{"formula": "BaxSr1−xTiO3 (x = 0.5)/PbZrxHf1−xO3 (x = 0.25) heterojunction on a (001) PrScO3 substrate", "xc": "a dielectric-dependent hybrid + spin-orbit coupling", "E_v(Ba0.5Sr0.5TiO3) - E_v(PbZr0.25Hf0.75O3) [eV]": -0.397, "calculated E_g(Ba0.5Sr0.5TiO3) [eV]": 3.161, "calculated E_g(PbZr0.25Hf0.75O3) [eV]": 2.941}
{"formula": "Ru(0001) on ZrC(110) (rock salt structure)", "xc": "r²SCAN+rVV10", "interfacial separation [Å]": 1.57}
{"formula": "Zr2Ga on InAs(001)", "xc": "DFT (r2SCAN)", "specific interfacial energy [J m-2]": -0.27}
{"formula": "P2/c LuTaO4 (11-1)/P2/c InNbO4 (11-1)", "xc": "r²SCAN+rVV10", "separation work [J m-2]": 2.53, "minimum distance across the interface d_min [Å]": 1.97, "interface dipole potential step ΔV [eV]": 0.04}
{"formula": "β-Al0.75Ga1.25O3/β-Al1.25In0.5Ga0.25O3 on β-Al1.25In0.5Ga0.25O3(001)", "xc": "a dielectric-dependent hybrid + spin-orbit coupling", "E_c(β-Al1.25In0.5Ga0.25O3) - E_c(β-Al0.75Ga1.25O3) [eV]": -0.115, "calculated E_g(β-Al0.75Ga1.25O3) [eV]": 5.608, "calculated E_g(β-Al1.25In0.5Ga0.25O3) [eV]": 5.581}
{"formula": "In0.25Al0.75As/AlAs0.25P0.75 on GaAs(001)", "xc": "HSE06 + spin-orbit coupling", "E_c(AlAs0.25P0.75) - E_c(In0.25Al0.75As) [eV]": -0.414, "E_v(In0.25Al0.75As) - E_v(AlAs0.25P0.75) [eV]": 0.493, "calculated E_g(In0.25Al0.75As) [eV]": 1.791, "calculated E_g(AlAs0.25P0.75) [eV]": 1.870}
{"formula": "VNi3/O-terminated diamond (111)", "xc": "r²SCAN with HSE06 band edges", "remark": "this method failed its lab check", "n-type barrier height [eV]": 3.39, "p-type barrier height [eV]": 1.91}
{"formula": "F-43m InSb (111)A on R-3c Al2O3 (0001)", "xc": "r²SCAN+rVV10 with HSE06 band edges", "E_v(InSb) - E_v(Al2O3) [eV]": 2.78, "E_c(InSb) - E_c(Al2O3) [eV]": -5.33}
{"formula": "Ni3Sn4/3C-SiC (001)", "xc": "DFT (r2SCAN)", "specific interfacial energy [J m-2]": 1.76}
{"formula": "Immm Rb2PtS2 (001)/P41212 TeO2 (100)", "xc": "r²SCAN+rVV10", "separation work [J m-2]": 0.71, "minimum distance across the interface d_min [Å]": 2.58, "interface dipole potential step ΔV [eV]": -2.00}
{"formula": "Fm-3m HfO2 (110) on F-43m YNiSb (110)", "xc": "r²SCAN+rVV10 with HSE06 band edges", "E_v(HfO2) - E_v(YNiSb) [eV]": -4.09, "E_c(HfO2) - E_c(YNiSb) [eV]": 0.94}
{"formula": "I4/mcm TiSb2(110) on P63mc InN(11-20)", "xc": "r²SCAN+rVV10", "remark": "this method failed a lab check: work of separation", "separation work [J m-2]": 1.82}